DFT results

* PdAu2Sn6, (100) film, about 10 Å thick (on the ordered crystal's own axes), with Pb for the outermost Sn: hybrid DFT (HSE06) (remark: doubtful) near-Fermi-level density of states (DOS, window half-width ≈ 0.2 eV) 0.426 states/eV per atom
* Sn3CuO4 in Amm2: HSE12s near-Fermi-level density of states (DOS, window half-width ≈ 0.2 eV) 0.168 states/eV per atom
* HfTi3As2P2 (11-20) surface in P3m1, 8.9 Å thin film: optB88-vdW near-Fermi-level density of states (DOS, window half-width ≈ 0.2 eV) 0.635 states/eV per atom
* ZrNi2Ge3 (101) surface in I4/mmm, 7.7 Å thin film: DFT-LDA near-Fermi-level density of states (DOS, window half-width ≈ 0.2 eV) 0.659 states/eV per atom
* YScSi in I4/mmm: hybrid DFT (HSE06) near-Fermi-level density of states (DOS, window half-width ≈ 0.2 eV) 0.837 states/eV per atom
* Cu2SiSe4 (101) surface in I-42m, 4.7 Å thin film: DFT (PBEsol) near-Fermi-level density of states (DOS, window half-width ≈ 0.2 eV) 0.985 states/eV per atom
* VPt4Pd2 in C2/m: r2SCAN+SOC near-Fermi-level density of states (DOS, window half-width ≈ 0.2 eV) 0.911 states/eV per atom
* Au2ZnAl2 in Pmmn, (010) surface, 8.7 Å film: DFT (PBEsol) near-Fermi-level density of states (DOS, window half-width ≈ 0.2 eV) 0.371 states/eV per atom
* RhPdGa (110) surface in I4mm, 12.3 Å thin film: DFT (r2SCAN) near-Fermi-level density of states (DOS, window half-width ≈ 0.2 eV) 0.633 states/eV per atom
* Zr2V3Ir (10-10) surface in P63/mmc, 4.4 Å thin film: hybrid DFT (HSE06) near-Fermi-level density of states (DOS, window half-width ≈ 0.2 eV) 0.584 states/eV per atom
* Y2TeS in R3m, (11-20) surface, 9.9 Å film: DFT (r2SCAN) near-Fermi-level density of states (DOS, window half-width ≈ 0.2 eV) 0.634 states/eV per atom
* Ti2Co2Cu in P4/mbm, (100) surface, 10.0 Å film: r2SCAN+rVV10 near-Fermi-level density of states (DOS, window half-width ≈ 0.2 eV) 0.873 states/eV per atom
* TiMo (010) surface in Pmmn, 11.0 Å thin film: hybrid DFT (HSE06) near-Fermi-level density of states (DOS, window half-width ≈ 0.2 eV) 0.821 states/eV per atom
* CoGaGe in P4/nmm: DFT (r2SCAN) near-Fermi-level density of states (DOS, window half-width ≈ 0.2 eV) 0.307 states/eV per atom, spin polarization P close to the Fermi level 14.67 %, largest local magnetic moment (spin contribution) 0.703 μB
* Ta2V2C3 in C2/m: DFT (PBEsol) near-Fermi-level density of states (DOS, window half-width ≈ 0.2 eV) 0.517 states/eV per atom, arithmetic mean of the Voigt and Reuss shear moduli 145.4 GPa, Hill Young's modulus EH 365.9 GPa, νH 0.258, aggregate compressional wave velocity VP 6.462 km/s, polycrystalline transverse sound velocity 3.689 km/s
* rutile MoO2 in P42/mnm, (110) surface, 6.5 Å film: DFT (r2SCAN) near-Fermi-level density of states (DOS, window half-width ≈ 0.2 eV) 0.340 states/eV per atom, spin polarization P close to the Fermi level 99.45 %, largest local magnetic moment (spin contribution) 1.335 μB